| Compound | Symmetry | Case | Theory | Remark | Result |
|---|---|---|---|---|---|
| TiI4/CoSi2(111), clean surface, Si-Co-Si trilayer termination | - | molecular adsorption, coverage 0.91 nm⁻² | r2SCAN+rVV10 | partly dissociated, with a bond stretched by over 18%; at best metastable, as a reacted form is lower in r2SCAN+rVV10 | total Bader charge summed over the adsorbate atoms, net of nuclear charge -0.01 e; change in work function on adsorption (ΔΦ) -0.47 eV |
| hexagonal close-packed Zn | - | r²SCAN geometry | HSE06 + Boltzmann transport with a constant mean free path | not checked against measurements | relative resistivity change in a transverse magnetic field (orbital effect, averaged over three axes, B times mean free path of 100 T nm) 1.5 %; relative resistivity change in a transverse magnetic field (orbital effect, averaged over three axes, B times mean free path of 1000 T nm) 33 %; orbital Δρ/ρ (B ∥ I, three-axis average, Bℓ = 100 T nm) 0.36 %; orbital Δρ/ρ (B ∥ I, three-axis average, Bℓ = 1000 T nm) 11 % |
| gaseous ZrBr⁻ | - | triplet, anion of: zirconium monobromide | B2GP-PLYP-D3(BJ)//ωB97X-D3(BJ) | the singlet is spin-contaminated, so the true gap is probably about twice this; spin-contaminated | singlet–triplet electronic energy gap (ES − ET) 0.31 eV |
| reaction Mo(C6H6)(g) + e⁻ → Mo⁻(g) + C6H6(g) | - | - | r2SCAN-D4//ωB97X-D3(BJ) | not checked against measurements | thermochemical threshold at 0 K 0.37 eV |
| clean Rh(111) | - | O atom (in C2CoNO3; bonded to N) of reacted Co(CO)3(NO) (split into C2CoNO3 (on Rh) and CO (on Rh)), areal coverage of 1.01 per square nanometer | r2SCAN on r2SCAN+rVV10 geometries | other products may be lower | initial-state Bader charge of O (no core hole) -0.46 e |
| surface reaction Al(acac)Cl2(ads) → AlCl2(ads) + acac(ads) on RhAl(110) with Al/Rh termination | - | acac: acetylacetonate | optB88-vdW//rev-vdW-DF2 | the same calculation in rev-vdW-DF2 missed its lab check; DFT didn't follow the whole path | activation barrier relative to the adsorbed reactant 1.38 eV; transition-state energy relative to the gas-phase reactant -0.27 eV |
| surface-bound SiF on silicon-terminated tetragonal WSi2(112) | - | - | rev-vdW-DF2 | this method missed its lab check; the surface itself rearranges | E_form (ref. HF(g), SiH4(g), H2(g)) -1.29 eV |
| β-Si3N4(0001) terminated with 6.0 NH2 and 6.0 NH groups per nm² | - | reaction N-H* + SiH2(NHtBu)2 → N-SiH(NHtBu)2* + H2 (first ligand exchange), cell area 1.50 nm² | r2SCAN+rVV10 | - | ε_HOMO of the product slab relative to the vacuum level after removal of any volatile product -4.45 eV; slab ε_LUMO referenced to the vacuum level (after the step, any evolved gas removed) -0.71 eV; shift in the cell's dipole toward the vacuum after the step and purge of any gaseous product, referenced to the pre-step surface -0.17 e Å |
| rhombohedral LaAlO3 | R-3c | Ru on Al's site | r²SCAN | - | shortest Ru–O separation, defect charge +3 1.91 Å; Ru dopant offset from the lattice site at q = +3 0.00 Å; shortest Ru–O separation, defect charge +2 1.93 Å; Ru dopant offset from the lattice site at q = +2 0.00 Å; shortest Ru–O separation, defect charge +1 1.96 Å; Ru dopant offset from the lattice site at q = +1 0.00 Å |
| hydroxylated monoclinic HfO2(001), with 7.6 bridging OH per nm² | - | reaction O-H* + Si2Cl6 → O-Si(SiCl3)Cl2* + HCl (first ligand exchange; SiCl3 = trichlorosilyl), 1.06 nm² cell | r2SCAN+rVV10 | not checked against measurements | E_ads before reaction (negative = bound) -2.19 eV; E(separated products, best site found) − E(separated reactants) -1.86 eV |
| the gas-phase dissociative ionization e⁻ + GeHBr → GeBr + H⁺ + 2 e⁻ | - | - | r2SCAN-D4//ωB97X-D3(BJ) | not checked against measurements | thermochemical threshold at 0 K 16.30 eV |
| NiSi2 | Fm-3m | free-standing 1.21 nm diameter [100] nanowire, 48 atoms per repeat, as Ni16Si32 | RPBE on rescaled r2SCAN geometries | this method missed its lab check on elements' work functions | work function Φ 4.64 eV |
| Cu | Fm-3m | S migration by the interstitial mechanism, at the highest saddle for diffusion in three dimensions, S next to 6 Cu, host Cu displaced off the lattice sites | r²SCAN | rough, from a coarse k-mesh | relaxation volume 25.4 Å^3 |
| TiN (100), bare | - | reaction [C5H7O2]* + Mo(C6H6)2 → [C5H7O2]Mo(C6H6)* + C6H6 at a full inhibitor layer of acetylacetone (enol) (bound by Hacac → C5H7O2* + ½ H2; 3.4 per nm²), 1.78 nm² surface unit cell, gas-phase pressure of 10 Pa | transition-state theory on r2SCAN+rVV10 | not checked against measurements; a higher saddle may lie on the way; a spectator ligand has slipped on or left its metal; an unconfirmed saddle; its electronic state is in doubt; with estimated vibrations | Arrhenius activation energy for reaction from the adsorbed state (250 °C) 3.94 eV; log10(A / s⁻¹) for the reaction from the adsorbed state at 250 °C 12.7; log10 of the forward rate constant from the adsorbed state (s⁻¹) at 250 °C -25.2 |
| Mo3Si | No. 223 | Si randomly substituted for Mo, defect-to-lattice-site ratio 6.2:100, corresponding to 8% of the molybdenum positions | GGA-PBEsol | - | density 8.73 g/cm3; volumetric strain with respect to the ideal crystal with an equal number of sites (error bar of at least 0.5 percentage points) -0.3 % |
| lone aluminum adatom at an A step on Al(111) whose edge has silicon in every second site | - | - | transition-state theory on RPBE with r2SCAN+rVV10's prefactor | the same calculation in r2SCAN+rVV10 missed its lab check on barriers; the adatom is metastable, as it's lower once it enters or rearranges the surface; the added element's arrangement is assumed | hop frequency per pathway along the bottom of the step at 25 °C 340000 s⁻¹; hop frequency per pathway along the bottom of the step at 100 °C 9.9e+06 s⁻¹; hop frequency per pathway along the bottom of the step at 250 °C 4.7e+08 s⁻¹; hop frequency per pathway along the bottom of the step at 400 °C 4e+09 s⁻¹ |